DFT results

Compound; Space group; Functional; Remark; Mixing energy relative to LaZn and LaAg in the Pm-3m structure [meV per atom]
La3Zn2Ag; P-3m1; PBE; doubtful: it includes the strain energy of another functional's geometry; 11.76